Relaxed structures from a DFT study of the reaction SbH3(g) → SbH2* + H* (dissociative adsorption; SbH2 goes to the Ge atom and H to the Sn atom) at neighbouring atoms of two dimers in one row (bare Ge and bare Sn) on clean Ge(001)-2×1

They can include metastable forms and reference structures, such as a clean host or a free molecule. Learned potentials proposed many of the starting structures, and made any amorphous part.

A slab (Ge111H35SbSn), relaxed in r2SCAN+rVV10 with the first 64 atoms held:
148
Lattice="16.001 0 0 0 16.001 0 0 0 25" pbc="T T F"
H 2 0.829 6
H 6 0.829 6
H 10.001 0.829 6
H 14.001 0.829 6
H 2 3.171 6
H 6 3.171 6
H 10.001 3.171 6
H 14.001 3.171 6
H 2 4.829 6
H 6 4.829 6
H 10.001 4.829 6
H 14.001 4.829 6
H 2 7.171 6
H 6 7.171 6
H 10.001 7.171 6
H 14.001 7.171 6
H 2 8.83 6
H 6 8.83 6
H 10.001 8.83 6
H 14.001 8.83 6
H 2 11.172 6
H 6 11.172 6
H 10.001 11.172 6
H 14.001 11.172 6
H 2 12.83 6
H 6 12.83 6
H 10.001 12.83 6
H 14.001 12.83 6
H 2 15.172 6
H 6 15.172 6
H 10.001 15.172 6
H 14.001 15.172 6
Ge 2 2 7
Ge 6 2 7
Ge 10.001 2 7
Ge 14.001 2 7
Ge 2 6 7
Ge 6 6 7
Ge 10.001 6 7
Ge 14.001 6 7
Ge 2 10.001 7
Ge 6 10.001 7
Ge 10.001 10.001 7
Ge 14.001 10.001 7
Ge 2 14.001 7
Ge 6 14.001 7
Ge 10.001 14.001 7
Ge 14.001 14.001 7
Ge 0 2 8.414
Ge 4 2 8.414
Ge 8.001 2 8.414
Ge 12.001 2 8.414
Ge 0 6 8.414
Ge 4 6 8.414
Ge 8.001 6 8.414
Ge 12.001 6 8.414
Ge 0 10.001 8.414
Ge 4 10.001 8.414
Ge 8.001 10.001 8.414
Ge 12.001 10.001 8.414
Ge 0 14.001 8.414
Ge 4 14.001 8.414
Ge 8.001 14.001 8.414
Ge 12.001 14.001 8.414
Ge 4.062 0.003 9.819
Ge 7.993 -0.001 9.828
Ge 12.058 -0.001 9.827
Ge 15.986 0.002 9.823
Ge 4.011 4 9.823
Ge 7.94 4.001 9.824
Ge 12.016 3.996 9.819
Ge 15.935 4.001 9.824
Ge 4.06 7.999 9.819
Ge 7.992 8.002 9.826
Ge 12.054 8.002 9.826
Ge 15.984 8 9.823
Ge 4.018 12 9.826
Ge 7.944 12 9.827
Ge 12.018 12.003 9.82
Ge 15.937 12 9.823
Ge 2.032 0.001 11.141
Ge 1.965 4.002 11.144
Ge 9.977 3.993 11.139
Ge 2.031 8.001 11.141
Ge 1.969 11.999 11.142
Ge 9.982 11.994 11.145
Ge 10.03 8.01 11.163
Ge 10.033 15.984 11.165
Ge 6.026 0.008 11.319
Ge 14.029 0.004 11.325
Ge 5.967 4.004 11.326
Ge 13.965 4.002 11.329
Ge 6.024 7.997 11.317
Ge 14.026 7.997 11.323
Ge 5.975 12.002 11.334
Ge 13.969 12 11.326
Ge 1.996 2.001 12.533
Ge 9.997 1.996 12.541
Ge 1.993 6.004 12.535
Ge 9.992 5.986 12.518
Ge 1.993 9.999 12.533
Ge 9.986 10.022 12.55
Ge 1.997 14 12.529
Ge 9.997 13.974 12.555
Ge 5.996 2.006 12.785
Ge 13.992 2.002 12.789
Ge 5.998 6.003 12.786
Ge 13.976 6.001 12.79
Ge 5.995 9.988 12.779
Ge 13.984 9.995 12.78
Ge 5.994 14.017 12.779
Ge 14 14.005 12.78
Ge 3.911 1.875 14.125
Ge 11.909 1.877 14.137
Ge 0.079 2.129 14.125
Ge 8.072 2.165 14.135
Ge 0.07 5.866 14.121
Ge 8.108 5.863 14.077
Ge 3.912 6.132 14.127
Ge 11.888 6.143 14.132
Ge 3.912 9.874 14.122
Ge 11.908 9.86 14.135
Ge 0.071 10.134 14.117
Ge 8.081 10.096 14.097
Ge 0.082 13.873 14.12
Ge 8.065 13.936 14.125
Ge 3.913 14.139 14.122
Ge 11.926 14.127 14.132
Ge 0.981 0 14.911
Ge 8.987 0.049 14.893
Ge 3.007 4.002 14.913
Ge 10.999 4.008 14.908
Ge 0.954 8 14.909
Ge 3.015 12.007 14.906
Ge 11.094 11.998 14.965
Ge 8.892 7.98 15.071
Ge 3.372 0.004 15.738
Ge 11.37 0.002 15.736
Ge 0.615 4 15.736
Ge 8.613 4.03 15.722
Ge 3.345 8.006 15.723
Ge 0.622 12.001 15.731
Ge 11.381 7.998 15.785
Sn 8.548 12.005 15.968
H 5.756 8.091 17.067
Sb 7.432 7.926 17.35
H 7.401 6.498 18.26
H 7.61 9.028 18.626

A slab (Ge111H35SbSn), relaxed in r2SCAN+rVV10 with the first 64 atoms held:
148
Lattice="16.001 0 0 0 16.001 0 0 0 25" pbc="T T F"
H 2 0.829 6
H 6 0.829 6
H 10.001 0.829 6
H 14.001 0.829 6
H 2 3.171 6
H 6 3.171 6
H 10.001 3.171 6
H 14.001 3.171 6
H 2 4.829 6
H 6 4.829 6
H 10.001 4.829 6
H 14.001 4.829 6
H 2 7.171 6
H 6 7.171 6
H 10.001 7.171 6
H 14.001 7.171 6
H 2 8.83 6
H 6 8.83 6
H 10.001 8.83 6
H 14.001 8.83 6
H 2 11.172 6
H 6 11.172 6
H 10.001 11.172 6
H 14.001 11.172 6
H 2 12.83 6
H 6 12.83 6
H 10.001 12.83 6
H 14.001 12.83 6
H 2 15.172 6
H 6 15.172 6
H 10.001 15.172 6
H 14.001 15.172 6
Ge 2 2 7
Ge 6 2 7
Ge 10.001 2 7
Ge 14.001 2 7
Ge 2 6 7
Ge 6 6 7
Ge 10.001 6 7
Ge 14.001 6 7
Ge 2 10.001 7
Ge 6 10.001 7
Ge 10.001 10.001 7
Ge 14.001 10.001 7
Ge 2 14.001 7
Ge 6 14.001 7
Ge 10.001 14.001 7
Ge 14.001 14.001 7
Ge 0 2 8.414
Ge 4 2 8.414
Ge 8.001 2 8.414
Ge 12.001 2 8.414
Ge 0 6 8.414
Ge 4 6 8.414
Ge 8.001 6 8.414
Ge 12.001 6 8.414
Ge 0 10.001 8.414
Ge 4 10.001 8.414
Ge 8.001 10.001 8.414
Ge 12.001 10.001 8.414
Ge 0 14.001 8.414
Ge 4 14.001 8.414
Ge 8.001 14.001 8.414
Ge 12.001 14.001 8.414
Ge 4.062 0.003 9.82
Ge 7.993 -0.001 9.829
Ge 12.057 -0.001 9.828
Ge 15.986 0.002 9.823
Ge 4.011 4 9.822
Ge 7.94 4 9.824
Ge 12.018 3.995 9.819
Ge 15.934 4.001 9.824
Ge 4.06 7.999 9.818
Ge 7.992 8.002 9.826
Ge 12.055 8.002 9.826
Ge 15.985 8 9.823
Ge 4.017 12.001 9.826
Ge 7.944 12 9.827
Ge 12.017 12.002 9.821
Ge 15.936 12 9.823
Ge 2.032 0.001 11.141
Ge 1.965 4.001 11.143
Ge 9.978 3.991 11.137
Ge 2.031 8.001 11.14
Ge 1.968 12.001 11.141
Ge 9.981 11.993 11.146
Ge 10.031 8.011 11.162
Ge 10.032 15.984 11.169
Ge 6.027 0.008 11.321
Ge 14.029 0.004 11.326
Ge 5.967 4.002 11.323
Ge 13.967 4.003 11.332
Ge 6.024 7.998 11.315
Ge 14.027 7.997 11.323
Ge 5.974 12.004 11.332
Ge 13.97 11.998 11.329
Ge 1.995 2 12.533
Ge 9.994 1.998 12.544
Ge 1.994 6.002 12.531
Ge 9.996 5.986 12.512
Ge 1.993 10.001 12.53
Ge 1.997 14.002 12.53
Ge 9.983 10.021 12.553
Ge 9.996 13.972 12.557
Ge 5.995 2.007 12.787
Ge 13.993 2.002 12.791
Ge 5.997 6.001 12.78
Ge 13.98 6.004 12.793
Ge 5.994 9.991 12.775
Ge 13.986 9.992 12.783
Ge 5.994 14.017 12.78
Ge 14.001 14.006 12.781
Ge 3.91 1.874 14.125
Ge 11.908 1.879 14.138
Ge 0.08 2.129 14.126
Ge 8.07 2.167 14.142
Ge 0.077 5.87 14.123
Ge 8.108 5.86 14.065
Ge 3.912 6.13 14.122
Ge 11.888 6.146 14.131
Ge 3.912 9.874 14.118
Ge 11.908 9.858 14.136
Ge 0.076 10.13 14.12
Ge 8.076 10.1 14.1
Ge 0.083 13.873 14.121
Ge 8.065 13.936 14.128
Ge 3.912 14.138 14.122
Ge 11.927 14.127 14.132
Ge 0.982 0.001 14.912
Ge 8.987 0.05 14.896
Ge 3.009 4.003 14.911
Ge 11 4.011 14.91
Ge 0.974 8.001 14.915
Ge 3.015 12.005 14.905
Ge 11.098 11.997 14.964
Ge 8.872 7.977 15.062
Ge 3.373 0.004 15.739
Ge 11.37 0.002 15.736
Ge 0.618 4.001 15.737
Ge 8.611 4.042 15.723
Ge 3.369 8.004 15.726
Ge 0.623 12.001 15.731
Ge 11.365 7.999 15.783
Sn 8.554 12.003 15.971
Sb 7.488 7.901 17.411
H 6.418 6.608 17.621
H 6.416 9.17 17.732
H 8.246 7.837 18.928

A slab (Ge111H35SbSn), relaxed in r2SCAN+rVV10 with the first 64 atoms held:
148
Lattice="16.001 0 0 0 16.001 0 0 0 25" pbc="T T F"
H 2 0.829 6
H 6 0.829 6
H 10.001 0.829 6
H 14.001 0.829 6
H 2 3.171 6
H 6 3.171 6
H 10.001 3.171 6
H 14.001 3.171 6
H 2 4.829 6
H 6 4.829 6
H 10.001 4.829 6
H 14.001 4.829 6
H 2 7.171 6
H 6 7.171 6
H 10.001 7.171 6
H 14.001 7.171 6
H 2 8.83 6
H 6 8.83 6
H 10.001 8.83 6
H 14.001 8.83 6
H 2 11.172 6
H 6 11.172 6
H 10.001 11.172 6
H 14.001 11.172 6
H 2 12.83 6
H 6 12.83 6
H 10.001 12.83 6
H 14.001 12.83 6
H 2 15.172 6
H 6 15.172 6
H 10.001 15.172 6
H 14.001 15.172 6
Ge 2 2 7
Ge 6 2 7
Ge 10.001 2 7
Ge 14.001 2 7
Ge 2 6 7
Ge 6 6 7
Ge 10.001 6 7
Ge 14.001 6 7
Ge 2 10.001 7
Ge 6 10.001 7
Ge 10.001 10.001 7
Ge 14.001 10.001 7
Ge 2 14.001 7
Ge 6 14.001 7
Ge 10.001 14.001 7
Ge 14.001 14.001 7
Ge 0 2 8.414
Ge 4 2 8.414
Ge 8.001 2 8.414
Ge 12.001 2 8.414
Ge 0 6 8.414
Ge 4 6 8.414
Ge 8.001 6 8.414
Ge 12.001 6 8.414
Ge 0 10.001 8.414
Ge 4 10.001 8.414
Ge 8.001 10.001 8.414
Ge 12.001 10.001 8.414
Ge 0 14.001 8.414
Ge 4 14.001 8.414
Ge 8.001 14.001 8.414
Ge 12.001 14.001 8.414
Ge 4.065 0.003 9.821
Ge 7.996 -0.001 9.824
Ge 12.054 -0.001 9.825
Ge 15.983 0.002 9.829
Ge 4.023 4.003 9.828
Ge 7.952 3.998 9.82
Ge 12.003 3.996 9.819
Ge 15.926 4 9.823
Ge 4.072 7.999 9.819
Ge 8.006 8.003 9.829
Ge 12.044 8.002 9.827
Ge 15.97 8 9.821
Ge 4.03 11.997 9.831
Ge 7.956 12.002 9.824
Ge 12.005 12.003 9.819
Ge 15.93 12 9.823
Ge 2.036 0 11.146
Ge 1.961 3.988 11.133
Ge 2.026 7.998 11.117
Ge 1.967 12.006 11.134
Ge 9.975 4.007 11.155
Ge 10.033 8.011 11.185
Ge 9.98 11.982 11.162
Ge 10.03 15.985 11.163
Ge 6.031 0.009 11.318
Ge 14.023 0.005 11.327
Ge 5.986 4.004 11.323
Ge 13.956 3.998 11.324
Ge 6.036 7.999 11.319
Ge 14.016 7.998 11.324
Ge 5.994 12.004 11.332
Ge 13.959 12.006 11.32
Ge 1.991 2.002 12.544
Ge 9.997 1.995 12.535
Ge 1.995 6.004 12.504
Ge 9.973 5.992 12.546
Ge 1.999 9.989 12.512
Ge 1.995 13.995 12.538
Ge 9.998 13.977 12.548
Ge 9.967 10.018 12.579
Ge 6.02 2.007 12.784
Ge 13.97 2.003 12.791
Ge 6.09 6 12.782
Ge 13.94 5.995 12.784
Ge 6.085 9.994 12.778
Ge 13.945 10.004 12.771
Ge 6.02 14.019 12.777
Ge 13.978 14.007 12.781
Ge 3.958 6.009 14.036
Ge 3.961 9.996 14.045
Ge 3.931 1.863 14.12
Ge 11.892 1.884 14.144
Ge 0.061 2.124 14.124
Ge 8.086 2.175 14.144
Ge 0.053 5.836 14.08
Ge 0.048 10.175 14.078
Ge 0.068 13.888 14.114
Ge 8.082 13.928 14.133
Ge 11.911 14.121 14.138
Ge 3.933 14.155 14.116
Ge 8.146 5.942 14.159
Ge 11.874 6.16 14.152
Ge 11.895 9.845 14.155
Ge 8.119 10.021 14.177
Ge 0.978 0.006 14.914
Ge 8.988 0.05 14.887
Ge 2.992 3.955 14.934
Ge 10.984 4.021 14.911
Ge 0.775 8.009 14.894
Ge 2.998 12.06 14.928
Ge 11.08 11.986 14.965
Ge 3.246 8 15.29
Ge 8.8 7.979 15.351
Ge 3.372 0.006 15.735
Ge 11.369 0.002 15.741
Ge 0.595 4.002 15.735
Ge 8.605 4.04 15.735
Ge 0.596 12.012 15.727
Ge 11.351 8 15.803
Sn 8.541 11.997 15.984
H 8.104 7.977 16.734
H 5.31 7.11 17.503
Sb 3.889 7.999 17.856
H 3.005 6.546 18.078

A slab (Ge111H37SbSn), relaxed in r2SCAN+rVV10 with the first 64 atoms held:
150
Lattice="16.001 0 0 0 16.001 0 0 0 25" pbc="T T F"
H 2 0.829 6
H 6 0.829 6
H 10.001 0.829 6
H 14.001 0.829 6
H 2 3.171 6
H 6 3.171 6
H 10.001 3.171 6
H 14.001 3.171 6
H 2 4.829 6
H 6 4.829 6
H 10.001 4.829 6
H 14.001 4.829 6
H 2 7.171 6
H 6 7.171 6
H 10.001 7.171 6
H 14.001 7.171 6
H 2 8.83 6
H 6 8.83 6
H 10.001 8.83 6
H 14.001 8.83 6
H 2 11.172 6
H 6 11.172 6
H 10.001 11.172 6
H 14.001 11.172 6
H 2 12.83 6
H 6 12.83 6
H 10.001 12.83 6
H 14.001 12.83 6
H 2 15.172 6
H 6 15.172 6
H 10.001 15.172 6
H 14.001 15.172 6
Ge 2 2 7
Ge 6 2 7
Ge 10.001 2 7
Ge 14.001 2 7
Ge 2 6 7
Ge 6 6 7
Ge 10.001 6 7
Ge 14.001 6 7
Ge 2 10.001 7
Ge 6 10.001 7
Ge 10.001 10.001 7
Ge 14.001 10.001 7
Ge 2 14.001 7
Ge 6 14.001 7
Ge 10.001 14.001 7
Ge 14.001 14.001 7
Ge 0 2 8.414
Ge 4 2 8.414
Ge 8.001 2 8.414
Ge 12.001 2 8.414
Ge 0 6 8.414
Ge 4 6 8.414
Ge 8.001 6 8.414
Ge 12.001 6 8.414
Ge 0 10.001 8.414
Ge 4 10.001 8.414
Ge 8.001 10.001 8.414
Ge 12.001 10.001 8.414
Ge 0 14.001 8.414
Ge 4 14.001 8.414
Ge 8.001 14.001 8.414
Ge 12.001 14.001 8.414
Ge 4.055 0.004 9.817
Ge 7.991 0.004 9.825
Ge 12.056 0.002 9.826
Ge 15.983 0.001 9.826
Ge 4.016 4.001 9.826
Ge 7.94 3.999 9.825
Ge 12.015 3.994 9.819
Ge 15.942 4 9.821
Ge 4.058 7.998 9.821
Ge 7.984 8 9.823
Ge 12.045 8 9.824
Ge 15.986 8 9.826
Ge 4.018 12 9.829
Ge 7.955 12.001 9.825
Ge 12.019 12.002 9.821
Ge 15.94 12.001 9.824
Ge 2.029 0.001 11.143
Ge 1.969 4.002 11.145
Ge 9.976 3.996 11.142
Ge 2.03 7.999 11.148
Ge 1.97 11.999 11.147
Ge 9.985 11.996 11.149
Ge 10.018 8.01 11.155
Ge 10.028 15.986 11.159
Ge 6.022 0.015 11.311
Ge 5.972 4.01 11.333
Ge 13.972 3.994 11.32
Ge 6.022 7.989 11.321
Ge 14.018 8.002 11.318
Ge 5.986 11.997 11.327
Ge 13.974 12.007 11.329
Ge 14.025 15.998 11.331
Ge 1.998 2 12.533
Ge 10 1.997 12.547
Ge 2.001 6 12.539
Ge 9.968 5.992 12.509
Ge 1.998 9.999 12.541
Ge 9.999 10.009 12.529
Ge 1.998 14.002 12.533
Ge 10.037 13.989 12.533
Ge 5.992 2.007 12.788
Ge 14.004 2.002 12.789
Ge 6.013 6.001 12.806
Ge 14.011 5.997 12.771
Ge 5.986 9.989 12.776
Ge 14.002 9.995 12.779
Ge 5.976 14.02 12.76
Ge 13.987 14.007 12.799
Ge 3.908 1.877 14.129
Ge 11.924 1.861 14.145
Ge 0.087 2.128 14.13
Ge 8.067 2.188 14.144
Ge 0.083 5.868 14.131
Ge 8.123 5.893 14.108
Ge 11.902 6.022 14.069
Ge 3.919 6.134 14.133
Ge 3.914 9.868 14.136
Ge 8.092 9.943 14.06
Ge 11.895 10.003 14.075
Ge 0.079 10.129 14.129
Ge 0.081 13.871 14.123
Ge 3.91 14.138 14.13
Ge 8.076 14.064 14.053
Ge 11.895 14.098 14.126
Ge 9.042 0.113 14.918
Ge 3.011 4.008 14.918
Ge 10.952 3.952 14.94
Ge 0.976 8 14.916
Ge 3.018 12.003 14.912
Ge 0.984 15.997 14.914
Ge 8.696 7.94 15.322
Ge 11.198 8.007 15.331
Ge 11.433 12.031 15.362
Sn 8.773 12.01 15.529
Ge 3.375 0.006 15.745
Ge 0.618 3.997 15.745
Ge 8.57 4.045 15.748
Ge 3.368 7.998 15.75
Ge 0.625 12.003 15.738
Ge 11.421 15.982 15.74
H 11.754 7.975 16.767
H 12.073 11.992 16.761
H 6.149 8.015 17.149
H 8.127 12.045 17.124
Sb 7.746 8.124 17.78
H 7.821 6.421 17.966

A slab (Ge111H35SbSn), relaxed in r2SCAN+rVV10 with the first 64 atoms held:
148
Lattice="16.001 0 0 0 16.001 0 0 0 25" pbc="T T F"
H 2 0.829 6
H 6 0.829 6
H 10.001 0.829 6
H 14.001 0.829 6
H 2 3.171 6
H 6 3.171 6
H 10.001 3.171 6
H 14.001 3.171 6
H 2 4.829 6
H 6 4.829 6
H 10.001 4.829 6
H 14.001 4.829 6
H 2 7.171 6
H 6 7.171 6
H 10.001 7.171 6
H 14.001 7.171 6
H 2 8.83 6
H 6 8.83 6
H 10.001 8.83 6
H 14.001 8.83 6
H 2 11.172 6
H 6 11.172 6
H 10.001 11.172 6
H 14.001 11.172 6
H 2 12.83 6
H 6 12.83 6
H 10.001 12.83 6
H 14.001 12.83 6
H 2 15.172 6
H 6 15.172 6
H 10.001 15.172 6
H 14.001 15.172 6
Ge 2 2 7
Ge 6 2 7
Ge 10.001 2 7
Ge 14.001 2 7
Ge 2 6 7
Ge 6 6 7
Ge 10.001 6 7
Ge 14.001 6 7
Ge 2 10.001 7
Ge 6 10.001 7
Ge 10.001 10.001 7
Ge 14.001 10.001 7
Ge 2 14.001 7
Ge 6 14.001 7
Ge 10.001 14.001 7
Ge 14.001 14.001 7
Ge 0 2 8.414
Ge 4 2 8.414
Ge 8.001 2 8.414
Ge 12.001 2 8.414
Ge 0 6 8.414
Ge 4 6 8.414
Ge 8.001 6 8.414
Ge 12.001 6 8.414
Ge 0 10.001 8.414
Ge 4 10.001 8.414
Ge 8.001 10.001 8.414
Ge 12.001 10.001 8.414
Ge 0 14.001 8.414
Ge 4 14.001 8.414
Ge 8.001 14.001 8.414
Ge 12.001 14.001 8.414
Ge 4.054 0.004 9.816
Ge 7.99 0.002 9.824
Ge 12.055 0.001 9.827
Ge 15.984 0.002 9.824
Ge 4.015 4 9.824
Ge 7.94 4 9.824
Ge 12.015 3.995 9.819
Ge 15.943 4 9.82
Ge 4.058 7.997 9.819
Ge 7.984 8.001 9.826
Ge 12.045 8.002 9.827
Ge 15.986 8 9.824
Ge 4.019 12.001 9.828
Ge 7.957 11.999 9.831
Ge 12.02 12 9.824
Ge 15.941 12.002 9.822
Ge 2.029 0.002 11.142
Ge 1.97 4.003 11.144
Ge 9.977 3.993 11.141
Ge 2.03 8.001 11.146
Ge 1.971 12.001 11.145
Ge 10.02 8.006 11.165
Ge 9.992 11.988 11.164
Ge 10.028 15.984 11.159
Ge 6.02 0.017 11.309
Ge 14.026 0.001 11.327
Ge 5.97 4.008 11.33
Ge 13.974 3.994 11.317
Ge 6.02 7.989 11.322
Ge 14.021 8.002 11.317
Ge 5.984 12 11.329
Ge 13.977 12.01 11.328
Ge 1.998 2.002 12.532
Ge 10 1.993 12.542
Ge 2 6.001 12.537
Ge 9.958 5.989 12.516
Ge 1.998 10.001 12.537
Ge 1.998 14.003 12.533
Ge 10.029 13.982 12.541
Ge 9.973 9.999 12.558
Ge 5.993 2.007 12.786
Ge 14.003 2.003 12.787
Ge 6.008 5.998 12.803
Ge 14.014 5.996 12.767
Ge 5.977 9.99 12.776
Ge 14.008 9.996 12.775
Ge 5.974 14.024 12.759
Ge 13.99 14.012 12.795
Ge 3.909 1.877 14.127
Ge 11.92 1.873 14.135
Ge 0.087 2.129 14.127
Ge 8.069 2.191 14.139
Ge 0.083 5.867 14.129
Ge 8.11 5.884 14.11
Ge 11.912 6.038 14.07
Ge 3.916 6.134 14.132
Ge 3.908 9.869 14.134
Ge 8.061 9.943 14.085
Ge 11.918 10.016 14.089
Ge 0.081 10.131 14.125
Ge 0.081 13.873 14.121
Ge 3.909 14.139 14.129
Ge 8.067 14.066 14.062
Ge 11.906 14.113 14.127
Ge 9.042 0.115 14.913
Ge 3.011 4.007 14.916
Ge 10.963 3.968 14.931
Ge 0.974 8 14.912
Ge 3.016 12.004 14.913
Ge 0.984 15.998 14.912
Ge 8.681 7.933 15.321
Ge 11.208 8.015 15.35
Ge 11.46 12.044 15.388
Sn 8.778 12.013 15.533
Ge 3.375 0.007 15.744
Ge 0.618 3.997 15.744
Ge 8.579 4.041 15.748
Ge 3.365 7.999 15.748
Ge 0.62 12.004 15.737
Ge 11.42 15.998 15.732
H 8.105 12.054 17.117
H 6.134 8.004 17.153
Sb 7.732 8.105 17.782
H 7.801 6.4 17.955
